First-principles data

compound	case	method	remark	result
Pd_4 on β-Si3N4(10-10) (4.5 NH2 nm⁻² and 4.5 NH nm⁻²)	putative global minimum, unreacted with the surface	HSE06+D3(BJ)//r2SCAN+rVV10	the same calculation in r2SCAN+rVV10 missed its lab check; may include a change of the surface itself	binding energy per atom against isolated adatoms (positive if bound) 0.57 eV
cluster of 6 nickel atoms on an octahedrally coordinated (1T) PtSe2 monolayer	putative global minimum, unreacted with the surface	GGA-PBEsol	the same calculation in r2SCAN+rVV10 missed its lab check; a larger cell may hold a lower, longer shape; rests on an intact structure that is metastable against reacting with the surface; a cluster changed between flat and heaped in this method; the flat form isn't level	binding energy per atom against isolated adatoms (positive if bound) 0.35 eV; energy to detach one atom as an isolated adatom 0.80 eV; energy per atom relative to the bulk metal 1.54 eV; binding energy per atom against free atoms (positive if bound) 3.92 eV; energy to split into adsorbed clusters of 4 and 2 atoms 1.47 eV; energy to split into adsorbed clusters of 3 and 3 atoms 1.20 eV
3-atom Fe nucleus on a Pt(111) substrate	putative global minimum, unreacted with the surface	RPBE	the same calculation in r2SCAN+rVV10 missed its lab check	binding energy per atom against isolated adatoms (positive if bound) -0.03 eV; energy to detach one atom as an isolated adatom 0.05 eV; energy per atom relative to the bulk metal 0.41 eV; binding energy per atom against free atoms (positive if bound) 3.86 eV
Re_3 on β-Mo2N-structured tetragonal W2N(001), bare surface	lowest-energy configuration found, surface reaction allowed	r2SCAN+rVV10	this method missed its lab check; it reacts with the surface, and a lower structure may well be missing; the program warned about an electronic state; the slab's magnetism may be an artefact; the surface is metastable, as it has a lower form	binding energy per atom against isolated adatoms (positive if bound) 0.09 eV; energy per atom relative to the bulk metal 0.49 eV; binding energy per atom against free atoms (positive if bound) 7.47 eV